Computed values

At the HSE06 level, orthorhombic Mg2PAs3 in Cmc2_1, No. 36 shows a ΔE_f of -0.32 eV per atom.